Relaxed structures from a DFT study of Na on Zn's site at the Zn core of the 30° Shockley partial in ZnTe (F-43m)

They can include metastable forms and reference structures, such as a clean host or a free molecule. Learned potentials proposed many of the starting structures, and made any amorphous part.

The defect in the perfect supercell (NaTe288Zn287), relaxed in r2SCAN:
576
Lattice="22.469 -21.184 0 22.469 21.184 0 0 0 17.2967" pbc="T T T"
Te 22.469 -18.537 0.001
Zn 24.964 -17.656 0.002
Te 17.475 -14.999 0.002
Te 24.959 -15.009 0.002
Zn 19.972 -14.121 0.002
Zn 27.456 -14.127 0.002
Te 12.482 -11.471 0.001
Te 19.969 -11.473 0.002
Te 27.447 -11.481 0.003
Zn 14.979 -10.591 0.001
Zn 22.466 -10.594 0.002
Zn 29.946 -10.596 -0.001
Te 14.979 -7.942 0
Te 22.46 -7.946 0.001
Te 29.897 -7.949 0.025
Zn 9.988 -7.059 0
Zn 17.475 -7.061 0.001
Zn 24.957 -7.064 0.001
Te 9.989 -4.411 0
Te 17.477 -4.413 0
Te 24.966 -4.415 0
Te 32.46 -4.419 0.001
Zn 4.993 -3.53 0.001
Zn 12.484 -3.529 0
Zn 19.975 -3.533 0
Zn 34.949 -3.475 0.002
Te 4.995 -0.883 0.001
Te 12.485 -0.882 0
Te 19.976 -0.886 -0.001
Te 27.466 -0.885 -0.001
Te 42.446 -0.882 0
Te 34.937 -0.825 0.024
Zn 0 -0.003 0.002
Zn 7.49 0 0.001
Zn 14.981 0.001 0
Zn 22.472 -0.002 -0.001
Zn 37.448 0.009 -0.001
Te 7.49 2.646 0.001
Te 14.981 2.648 0
Te 22.472 2.646 -0.001
Te 29.96 2.648 0
Te 37.45 2.662 0.003
Zn 9.987 3.531 0.002
Zn 17.479 3.528 -0.002
Zn 24.968 3.53 -0.001
Zn 32.453 3.538 0.001
Zn 39.947 3.536 0.002
Te 9.986 6.175 0
Te 17.479 6.172 -0.001
Te 24.967 6.178 -0.001
Te 32.454 6.187 0
Zn 12.483 7.073 0
Zn 19.971 7.065 0
Zn 27.462 7.062 0
Zn 34.951 7.064 0.001
Te 27.464 9.71 -0.001
Zn 15.005 10.574 0.042
Zn 22.466 10.594 0
Zn 29.958 10.595 0
Te 22.478 13.242 -0.001
Te 29.963 13.243 0
Zn 17.502 14.102 0.041
Zn 24.969 14.123 -0.001
Te 24.968 16.771 0
Zn 19.962 17.648 0
Te 15.084 13.167 0.159
Zn 38.69 -3.543 2.15
Zn 21.218 -17.657 2.163
Te 21.217 -15.008 2.164
Te 28.711 -15.004 2.163
Zn 16.227 -14.12 2.164
Zn 23.713 -14.126 2.164
Te 16.226 -11.472 2.163
Te 23.709 -11.478 2.165
Te 31.208 -11.471 2.159
Zn 11.234 -10.59 2.163
Zn 18.722 -10.592 2.164
Zn 26.206 -10.596 2.165
Te 11.237 -7.941 2.161
Te 18.72 -7.944 2.163
Te 26.184 -7.948 2.172
Te 33.704 -7.937 2.154
Zn 13.732 -7.06 2.162
Zn 21.217 -7.063 2.163
Zn 28.674 -7.064 2.18
Zn 36.226 -7.083 2.185
Te 6.244 -4.411 2.162
Te 13.733 -4.412 2.162
Te 21.222 -4.416 2.162
Te 28.707 -4.413 2.165
Te 36.194 -4.418 2.154
Zn 8.739 -3.529 2.163
Zn 16.229 -3.53 2.162
Zn 23.719 -3.533 2.162
Zn 31.212 -3.537 2.153
Te 1.253 -0.881 2.164
Te 8.74 -0.882 2.163
Te 16.23 -0.883 2.162
Te 23.72 -0.885 2.16
Te 31.205 -0.882 2.165
Te 38.695 -0.886 2.159
Zn 3.747 0.001 2.163
Zn 11.236 0 2.163
Zn 18.727 -0.004 2.161
Zn 26.217 -0.003 2.159
Zn 33.692 0.03 2.179
Zn 41.189 -0.006 2.16
Te 3.747 2.649 2.163
Te 11.236 2.647 2.164
Te 18.728 2.642 2.16
Te 26.216 2.647 2.16
Te 41.192 2.646 2.163
Te 33.697 2.674 2.171
Zn 6.243 3.533 2.163
Zn 13.732 3.531 2.163
Zn 21.223 3.53 2.16
Zn 28.712 3.53 2.161
Zn 36.2 3.536 2.165
Te 13.733 6.175 2.162
Te 21.224 6.177 2.159
Te 28.712 6.179 2.161
Te 36.199 6.186 2.164
Zn 16.241 7.032 2.179
Zn 8.74 7.067 2.16
Zn 23.718 7.062 2.161
Zn 31.205 7.065 2.162
Te 16.251 9.663 2.19
Te 23.721 9.709 2.16
Te 31.207 9.714 2.162
Zn 11.241 10.601 2.151
Zn 18.729 10.589 2.169
Zn 26.215 10.593 2.161
Te 18.779 13.235 2.19
Te 26.222 13.241 2.161
Zn 21.255 14.122 2.178
Zn 28.714 14.126 2.161
Te 21.227 16.772 2.162
Zn 23.719 17.654 2.163
Te 22.469 -18.537 4.325
Zn 24.965 -17.654 4.325
Te 17.473 -15.007 4.325
Te 24.965 -15.006 4.325
Zn 19.97 -14.126 4.326
Zn 27.463 -14.121 4.324
Te 12.481 -11.471 4.325
Te 19.967 -11.477 4.326
Te 27.461 -11.474 4.325
Zn 14.977 -10.591 4.325
Zn 22.464 -10.595 4.327
Zn 29.961 -10.59 4.321
Te 14.977 -7.943 4.324
Te 22.455 -7.947 4.329
Te 29.953 -7.942 4.324
Zn 9.99 -7.058 4.324
Zn 17.472 -7.061 4.324
Zn 24.949 -7.062 4.333
Zn 32.459 -7.067 4.313
Te 9.99 -4.411 4.324
Te 17.476 -4.414 4.324
Te 24.963 -4.414 4.326
Te 32.455 -4.414 4.321
Te 39.944 -4.417 4.319
Zn 4.996 -3.527 4.325
Zn 12.485 -3.529 4.325
Zn 19.974 -3.535 4.323
Zn 27.462 -3.531 4.324
Zn 34.956 -3.536 4.313
Te 4.997 -0.88 4.325
Te 12.486 -0.882 4.325
Te 19.976 -0.888 4.322
Te 27.459 -0.882 4.325
Te 34.949 -0.88 4.323
Te 42.441 -0.885 4.323
Zn 7.492 0.004 4.325
Zn 14.982 -0.001 4.325
Zn 22.471 -0.002 4.322
Zn 29.957 -0.002 4.324
Zn 37.447 -0.006 4.321
Te 14.982 2.646 4.325
Te 22.472 2.645 4.321
Te 29.957 2.65 4.325
Te 37.447 2.647 4.324
Te 7.492 2.651 4.325
Zn 9.989 3.536 4.325
Zn 17.484 3.513 4.329
Zn 24.968 3.529 4.322
Zn 32.449 3.543 4.332
Zn 39.943 3.527 4.325
Te 9.989 6.183 4.324
Te 17.491 6.155 4.335
Te 24.969 6.177 4.321
Te 32.451 6.19 4.327
Zn 12.488 7.068 4.322
Zn 19.98 7.056 4.327
Zn 27.463 7.062 4.323
Zn 34.95 7.064 4.327
Te 12.486 9.714 4.32
Te 19.986 9.701 4.327
Te 27.466 9.71 4.322
Zn 14.988 10.589 4.324
Zn 22.478 10.589 4.327
Zn 29.959 10.597 4.323
Te 22.5 13.237 4.335
Te 29.966 13.244 4.322
Zn 17.483 14.116 4.323
Zn 24.986 14.125 4.33
Te 24.972 16.773 4.325
Zn 19.97 17.647 4.322
Zn 22.467 21.181 4.324
Te 14.989 13.235 4.355
Zn 21.219 -17.656 6.487
Te 21.219 -15.007 6.487
Te 28.712 -15.003 6.487
Zn 16.225 -14.125 6.487
Zn 23.716 -14.124 6.487
Te 16.223 -11.476 6.487
Te 23.715 -11.476 6.487
Te 31.209 -11.471 6.486
Zn 11.234 -10.588 6.487
Zn 18.72 -10.594 6.487
Zn 26.213 -10.592 6.487
Te 11.236 -7.94 6.487
Te 18.714 -7.946 6.487
Te 26.208 -7.944 6.486
Te 33.699 -7.94 6.485
Zn 13.731 -7.06 6.487
Zn 21.208 -7.063 6.487
Zn 28.71 -7.063 6.486
Zn 36.2 -7.062 6.484
Te 6.248 -4.409 6.487
Te 13.733 -4.412 6.487
Te 21.218 -4.415 6.487
Te 28.709 -4.413 6.485
Te 36.196 -4.41 6.484
Zn 8.742 -3.526 6.487
Zn 16.229 -3.532 6.487
Zn 23.715 -3.531 6.486
Zn 31.211 -3.536 6.485
Zn 38.695 -3.54 6.485
Te 1.249 -0.883 6.487
Te 8.742 -0.879 6.487
Te 16.23 -0.885 6.487
Te 23.716 -0.883 6.486
Te 31.206 -0.883 6.485
Te 38.695 -0.886 6.486
Zn 3.745 0.001 6.487
Zn 11.238 0.004 6.487
Zn 18.73 -0.013 6.487
Zn 26.212 0.001 6.486
Zn 33.704 -0.003 6.485
Zn 41.191 -0.006 6.486
Te 3.746 2.649 6.487
Te 18.734 2.631 6.487
Te 26.212 2.649 6.486
Te 41.192 2.645 6.487
Te 11.238 2.651 6.487
Te 33.7 2.651 6.486
Zn 6.243 3.534 6.487
Zn 13.735 3.534 6.487
Zn 21.227 3.524 6.486
Zn 28.708 3.532 6.486
Zn 36.198 3.528 6.486
Te 13.735 6.18 6.486
Te 21.231 6.17 6.486
Te 28.709 6.181 6.486
Te 36.197 6.179 6.487
Zn 8.741 7.067 6.487
Zn 16.235 7.054 6.486
Zn 23.724 7.058 6.487
Zn 31.201 7.072 6.487
Te 16.238 9.698 6.485
Te 23.73 9.704 6.486
Te 31.206 9.718 6.487
Zn 11.241 10.596 6.485
Zn 18.731 10.588 6.485
Zn 26.222 10.592 6.487
Te 18.741 13.236 6.484
Te 26.236 13.24 6.487
Zn 21.232 14.121 6.486
Zn 28.725 14.127 6.487
Te 21.223 16.77 6.486
Zn 23.718 17.652 6.487
Te 22.469 -18.537 8.649
Zn 24.965 -17.654 8.649
Te 17.473 -15.007 8.648
Te 24.965 -15.006 8.649
Zn 19.97 -14.126 8.648
Zn 27.463 -14.121 8.649
Te 12.481 -11.471 8.648
Te 19.967 -11.477 8.648
Te 27.461 -11.474 8.649
Zn 14.977 -10.591 8.648
Zn 22.464 -10.595 8.647
Te 14.977 -7.943 8.649
Te 22.455 -7.947 8.645
Te 29.954 -7.942 8.647
Zn 17.472 -7.061 8.65
Zn 24.949 -7.062 8.64
Te 9.99 -4.411 8.649
Te 17.476 -4.414 8.649
Te 24.963 -4.413 8.646
Te 32.455 -4.414 8.649
Te 39.944 -4.417 8.65
Zn 4.997 -3.527 8.648
Zn 12.485 -3.529 8.649
Zn 27.462 -3.531 8.647
Te 4.997 -0.88 8.648
Te 12.485 -0.882 8.648
Te 27.459 -0.881 8.646
Te 34.948 -0.88 8.646
Te 42.441 -0.885 8.649
Zn 7.492 0.004 8.648
Zn 14.982 -0.001 8.649
Zn 29.957 -0.002 8.647
Te 14.982 2.645 8.648
Te 29.957 2.65 8.646
Te 37.446 2.647 8.648
Te 7.492 2.651 8.648
Zn 9.989 3.536 8.649
Zn 17.483 3.514 8.645
Zn 32.448 3.543 8.639
Zn 39.943 3.527 8.649
Te 9.989 6.183 8.649
Te 17.49 6.155 8.637
Te 32.451 6.191 8.645
Zn 12.488 7.068 8.65
Zn 19.98 7.056 8.646
Zn 34.95 7.064 8.647
Te 19.987 9.701 8.642
Zn 14.988 10.587 8.646
Zn 22.478 10.589 8.646
Te 14.99 13.234 8.611
Te 22.499 13.237 8.636
Zn 17.484 14.116 8.645
Zn 24.986 14.125 8.644
Te 24.972 16.773 8.648
Zn 19.97 17.647 8.65
Zn 22.467 21.182 8.649
Zn 29.961 -10.59 8.651
Zn 9.991 -7.058 8.65
Zn 32.46 -7.067 8.658
Zn 19.974 -3.535 8.65
Zn 34.958 -3.537 8.657
Te 19.976 -0.888 8.651
Zn 22.471 -0.003 8.65
Zn 37.447 -0.006 8.65
Te 22.472 2.645 8.651
Zn 24.968 3.529 8.651
Te 24.969 6.177 8.651
Zn 27.463 7.062 8.65
Te 12.486 9.714 8.65
Te 27.466 9.71 8.651
Zn 29.959 10.597 8.651
Te 29.966 13.244 8.651
Zn 21.219 -17.657 10.811
Te 21.217 -15.008 10.81
Te 28.711 -15.004 10.811
Zn 16.227 -14.12 10.809
Zn 23.713 -14.126 10.81
Te 16.225 -11.472 10.81
Te 23.709 -11.478 10.809
Te 31.208 -11.471 10.813
Zn 11.234 -10.59 10.811
Zn 18.722 -10.592 10.81
Zn 26.206 -10.596 10.808
Te 11.237 -7.942 10.812
Te 18.72 -7.944 10.811
Te 26.184 -7.948 10.8
Te 33.705 -7.937 10.817
Zn 13.732 -7.06 10.812
Zn 21.217 -7.063 10.811
Zn 28.674 -7.063 10.792
Zn 36.227 -7.084 10.782
Te 6.245 -4.411 10.811
Te 13.733 -4.412 10.811
Te 21.222 -4.416 10.811
Te 28.707 -4.413 10.806
Te 36.195 -4.418 10.816
Zn 8.74 -3.529 10.811
Zn 16.229 -3.53 10.812
Zn 23.719 -3.533 10.811
Zn 31.212 -3.537 10.819
Zn 38.691 -3.543 10.82
Te 1.253 -0.881 10.809
Te 8.74 -0.882 10.81
Te 16.23 -0.883 10.811
Te 23.72 -0.885 10.811
Te 31.204 -0.881 10.806
Te 38.695 -0.886 10.812
Zn 3.747 0.002 10.81
Zn 11.236 0 10.81
Zn 18.727 -0.004 10.812
Zn 26.217 -0.003 10.812
Zn 33.691 0.031 10.79
Zn 41.19 -0.005 10.813
Te 3.747 2.649 10.81
Te 11.236 2.646 10.809
Te 18.728 2.642 10.812
Te 26.216 2.647 10.812
Te 41.192 2.647 10.81
Te 33.697 2.675 10.8
Zn 6.243 3.533 10.811
Zn 13.732 3.531 10.811
Zn 21.223 3.53 10.812
Zn 28.712 3.53 10.811
Zn 36.2 3.536 10.807
Te 13.733 6.175 10.811
Te 21.224 6.177 10.812
Te 28.712 6.179 10.812
Te 36.199 6.186 10.809
Zn 16.24 7.03 10.796
Zn 8.74 7.067 10.814
Zn 23.718 7.062 10.812
Zn 31.205 7.065 10.811
Te 16.252 9.663 10.779
Te 23.721 9.709 10.812
Te 31.207 9.714 10.812
Zn 11.241 10.601 10.821
Zn 18.731 10.588 10.802
Zn 26.215 10.594 10.812
Te 18.781 13.235 10.776
Te 26.222 13.241 10.812
Zn 21.257 14.123 10.794
Zn 28.715 14.126 10.812
Te 21.228 16.773 10.81
Zn 23.72 17.655 10.81
Te 15.088 13.165 12.805
Te 29.897 -7.949 12.946
Te 34.937 -0.823 12.945
Zn 15.004 10.571 12.93
Zn 17.505 14.102 12.926
Te 22.469 -18.536 12.972
Zn 24.964 -17.656 12.972
Te 17.475 -14.999 12.972
Te 24.96 -15.009 12.972
Zn 19.972 -14.121 12.972
Zn 27.456 -14.127 12.972
Te 12.482 -11.471 12.973
Te 19.969 -11.473 12.972
Te 27.448 -11.481 12.97
Zn 14.979 -10.591 12.973
Zn 22.466 -10.594 12.972
Zn 29.947 -10.596 12.974
Te 14.979 -7.942 12.973
Te 22.46 -7.946 12.972
Zn 9.988 -7.059 12.974
Zn 17.475 -7.061 12.973
Zn 24.957 -7.064 12.972
Zn 32.397 -7.085 12.973
Te 9.989 -4.411 12.973
Te 17.477 -4.413 12.973
Te 24.966 -4.415 12.972
Te 32.462 -4.419 12.969
Te 39.946 -4.418 12.978
Zn 4.993 -3.53 12.973
Zn 12.484 -3.529 12.973
Zn 19.975 -3.533 12.973
Zn 27.467 -3.536 12.973
Zn 34.949 -3.472 12.967
Te 4.995 -0.883 12.972
Te 12.485 -0.882 12.973
Te 19.976 -0.886 12.973
Te 27.465 -0.885 12.972
Te 42.447 -0.881 12.972
Zn 0.001 -0.002 12.971
Zn 7.491 0 12.972
Zn 14.981 0.001 12.973
Zn 22.472 -0.002 12.973
Zn 29.965 -0.004 12.973
Zn 37.449 0.009 12.973
Te 7.49 2.646 12.972
Te 14.981 2.648 12.973
Te 22.472 2.646 12.973
Te 29.96 2.648 12.972
Te 37.45 2.662 12.97
Zn 9.987 3.531 12.972
Zn 17.479 3.528 12.975
Zn 24.968 3.53 12.973
Zn 32.453 3.537 12.972
Zn 39.947 3.536 12.971
Te 9.986 6.174 12.973
Te 17.478 6.172 12.974
Te 24.967 6.178 12.973
Te 32.454 6.187 12.973
Zn 12.482 7.073 12.972
Zn 19.971 7.065 12.972
Zn 27.462 7.062 12.973
Zn 34.951 7.064 12.972
Te 12.485 9.713 12.98
Te 19.973 9.711 12.973
Te 27.464 9.71 12.974
Zn 22.466 10.595 12.972
Zn 29.958 10.595 12.974
Te 22.479 13.242 12.973
Te 29.963 13.243 12.974
Zn 24.97 14.123 12.974
Te 24.969 16.771 12.973
Zn 19.962 17.648 12.972
Zn 21.232 -17.642 15.135
Te 21.222 -14.996 15.135
Te 28.689 -15.027 15.135
Zn 16.228 -14.121 15.135
Zn 23.719 -14.12 15.135
Te 16.226 -11.472 15.135
Te 23.712 -11.474 15.135
Te 31.161 -11.523 15.135
Zn 11.234 -10.59 15.135
Zn 18.723 -10.592 15.135
Zn 26.209 -10.594 15.135
Zn 33.645 -10.612 15.135
Te 33.49 -8.019 15.133
Te 11.236 -7.942 15.135
Te 18.72 -7.944 15.135
Te 26.198 -7.946 15.135
Zn 13.732 -7.06 15.135
Zn 21.217 -7.063 15.135
Zn 28.7 -7.069 15.135
Na 36.185 -7.041 15.13
Te 6.244 -4.411 15.135
Te 13.733 -4.412 15.135
Te 21.222 -4.415 15.135
Te 28.714 -4.417 15.134
Te 36.202 -4.17 15.132
Zn 8.739 -3.529 15.135
Zn 16.229 -3.53 15.135
Zn 23.72 -3.533 15.135
Zn 31.221 -3.543 15.133
Zn 38.702 -3.47 15.134
Te 1.247 -0.886 15.135
Te 8.74 -0.882 15.135
Te 16.23 -0.883 15.135
Te 23.721 -0.885 15.134
Te 31.211 -0.886 15.134
Te 38.729 -0.822 15.134
Zn 3.741 -0.007 15.135
Zn 11.236 0.002 15.135
Zn 18.727 -0.003 15.135
Zn 26.219 -0.003 15.134
Zn 33.705 0.009 15.134
Zn 41.218 0.031 15.134
Te 3.738 2.639 15.135
Te 11.236 2.649 15.135
Te 18.728 2.643 15.135
Te 26.216 2.646 15.134
Te 33.701 2.663 15.134
Te 41.205 2.674 15.135
Zn 6.233 3.515 15.135
Zn 13.732 3.536 15.135
Zn 21.223 3.532 15.134
Zn 28.713 3.529 15.135
Zn 36.2 3.535 15.135
Te 13.732 6.181 15.134
Te 21.221 6.179 15.134
Te 28.712 6.179 15.135
Te 36.2 6.185 15.135
Zn 8.714 7.029 15.135
Zn 16.229 7.071 15.136
Zn 23.716 7.063 15.135
Zn 31.205 7.066 15.135
Te 16.223 9.709 15.134
Te 23.718 9.71 15.134
Te 31.207 9.714 15.135
Zn 18.712 10.601 15.134
Zn 26.213 10.593 15.135
Te 18.724 13.246 15.132
Te 26.221 13.241 15.135
Zn 21.212 14.118 15.135
Zn 28.714 14.125 15.135
Te 21.22 16.769 15.134
Zn 23.712 17.649 15.135
Zn 32.397 -7.085 17.294
Te 39.945 -4.418 17.288
Zn 27.467 -3.537 17.295
Zn 29.965 -0.004 17.295
Te 12.486 9.713 17.289
Te 19.972 9.711 17.294
